DFT results

Ca$_{2}$MgTe$_{3}$ in P-3m1, trigonal by PBEsol -> single-crystal elastic constant C13 29.25 GPa, single-crystal elastic constant C33 73.06 GPa, single-crystal elastic constant C44 30.57 GPa, polycrystalline Poisson's ratio ν (Hill average) 0.253, longitudinal sound velocity v$_{l}$ (polycrystalline) 4.118 km s⁻¹, transverse acoustic velocity v$_{T}$ in polycrystalline form 2.369 km s⁻¹
ordered Mg$_{0.5}$Hg$_{0.5}$S in P-4m2, tetragonal by PET-OMAD-S (machine-learned potential) -> lowest zone-centre optic mode frequency (negative when imaginary) 53.01 cm-1
VWSi$_{2}$C$_{4}$ in P3m1, trigonal by LDA (remark: doubtful: it includes the strain energy of another functional's geometry) -> heat of formation 0.08 eV per atom
3R-InSe by HSE06+D3(BJ) -> calculated bandgap 1.15 eV; vs experiment: band gap 1.26 eV (γ, single crystal, 300 K, direct)
CsKPtH2 in R3m by LDA -> heat of formation -0.34 eV per atom
Ca2InCuP2 in P-6m2 by PET-MAD-S 1.6 (machine-learned potential) -> heat of formation -0.61 eV per atom
Ta$_{5}$Mo in Cmmm, orthorhombic by PET-MAD-S 1.6 (machine-learned potential) (remark: without LO-TO splitting) -> highest optical phonon frequency at Γ 180 cm-1
TaWPt$_{6}$ in P-6m2, hexagonal by SCAN -> volume per atom 14.9 A^3/atom
TaWIr10 in C2/m by r2SCAN+rVV10 -> volume per atom 14.4 A^3/atom
Au$_{6}$BSn$_{2}$ in Fm-3m, cubic by AM05 -> density of electronic states g(E) within roughly 0.2 eV on either side of the Fermi level 0.314 states/eV per atom
CsRbPtH$_{2}$ in R3m, rhombohedral by WC -> volume per atom 28.7 A^3/atom
Pt$_{2}$AuAl in P4/mmm, tetragonal by optB88-vdW -> heat of formation -0.58 eV per atom